Calculated properties

## La$_{3}$Pt$_{3}$InGaSn (#6)
MACE-MPA-0 (machine-learned potential) results
bulk modulus K: 88 GPa

## shandite-type Pd$_{3}$Tl$_{2}$S$_{2}$
r2SCAN results
bulk modulus K: 61 GPa

## In$_{3}$Ga$_{2}$AlN$_{3}$As$_{3}$ (#8)
PET-OMAD-S (machine-learned potential) results
bulk modulus K: 88 GPa

## V10CuAu (C2/m)
r2SCAN results
bulk modulus K: 193 GPa

## intermetallic Ba$_{2}$Ag$_{3}$PdZn$_{4}$ (#21)
r2SCAN results
bulk modulus K: 53 GPa

## intermetallic PuAl$_{4}$ (#74)
PET-OMat-S (machine-learned potential) results
remark: not the ground state
bulk modulus K: 74 GPa

## MnCu2Ga (Fm-3m)
PBEsol results
bulk modulus K: 144 GPa

## strontium magnesium gold germanide SrMgAu$_{2}$Ge$_{2}$ (#164)
PBEsol results
bulk modulus K: 72 GPa

## copper cadmium gallium sulfide CuCdGaS$_{3}$ (#8)
r2SCAN results
bulk modulus K: 73 GPa

## intermetallic Sr$_{4}$Ca$_{6}$Pd$_{3}$Ir (#1)
PET-MAD-S 1.6 (machine-learned potential) results
bulk modulus K: 26 GPa

## lanthanum indium nitride La$_{6}$In$_{2}$N (#225)
PBEsol results
bulk modulus K: 42 GPa

## Zr6SnGeSi2 (Amm2)
MACE-MPA-0 (machine-learned potential) results
bulk modulus K: 118 GPa

## intermetallic Fe$_{5}$Co$_{3}$Pt$_{2}$ (#123)
PBEsol results
bulk modulus K: 217 GPa

## intermetallic Ir$_{5}$Rh$_{4}$ (#71)
PBEsol results
bulk modulus K: 347 GPa

## intermetallic Zr$_{2}$V$_{3}$Ir (#166)
PBEsol results
bulk modulus K: 192 GPa

## Bi$_{2}$SSe$_{2}$ (#12)
r2SCAN+D3(BJ) results
bulk modulus K: 34 GPa